Computed values

Within HSE06, a Mo atom occupying a Zn lattice site in S3 Se1 Zn4 (P-43m) (an ordered alloy, with the pure elements as reservoirs) (remark: a hybrid suits this metal reservoir poorly; not checked against measurements) is found to have a formation energy with the Fermi level at midgap of 2.99 eV, a favoured charge state with the Fermi energy at the middle of the band gap of 1 e, a charge-state +2 formation energy (E_F at the VB maximum) of 0.44 eV, a charge-state +1 formation energy (E_F at the VB maximum) of 1.47 eV, a charge-state 0 formation energy (E_F at the VB maximum) of 3.24 eV and a charge-state -1 formation energy (E_F at the VB maximum) of 5.86 eV.
A B atom occupying an Al lattice site in Al1 In1 P2 (P-4m2) (with the pure elements as reservoirs) was studied in rev-vdW-DF2 with HSE06 band edges (remark: not checked against measurements), where its formation energy with the Fermi level at midgap equals 1.95 eV and its favoured charge state with the Fermi energy at the middle of the band gap equals 0.00 e.